Ge2PdRuSr (I-4m2) was studied in r2SCAN, where its formation energy per atom equals -0.7 eV atom⁻¹. Within r2SCAN, F8Na3Zr (Cmcm) is found to have a volume of 15 Å³ per atom. Within r2SCAN, YPaN2Te (I4mm) is found to have a calculated minimum direct band gap of 1.58 eV and a bandgap calculated with spin–orbit coupling (SOC) of 1.21 eV. Within r2SCAN+rVV10, Cd2Cl5Cs (Cmcm) is found to have a principal component of the electric field gradient at the cesium site of -5.18 ×10²¹ V/m², a ηQ(Cs) of 0.29, a Cs NQCC (absolute value) of 0.430 MHz, a max. NQR freq. (Cs) of 0.091 MHz, a principal component of the electric field gradient at the cadmium site of 9.54 ×10²¹ V/m² and a ηQ(Cd) of 0.46. NdPt2Si2 (P4/nmm) was studied in r2SCAN, where its Nd 5d electron count per atom (filled states) equals 2.3, its centre of gravity of the occupied Nd 5d states with respect to the Fermi energy equals -2.88 eV, its Pt 5d electron count per atom (filled states) equals 8.9, its centre of gravity of the occupied Pt 5d states with respect to the Fermi energy equals -4.40 eV, its Si 3p electron count per atom (filled states) equals 2.8 and its centre of gravity of the occupied Si 3p states with respect to the Fermi energy equals -4.11 eV. Ca2Rh3 (Cmce) was studied in r2SCAN, where its (ρλ)_max (worst transport axis) equals 88.9 ×10⁻¹⁶ Ω m² and its spin polarization of the current equals -1 %. Within r2SCAN, AsPd (Pnma) is found to have an imaginary dielectric function ε2 (interband only) at 3 eV of 10 and an imaginary dielectric function ε2 (interband only) at 5 eV of 7.8. Within r2SCAN+U, NaUBr5 (C2/c) is found to have a net spin moment of 0.0 Bohr magnetons per atom.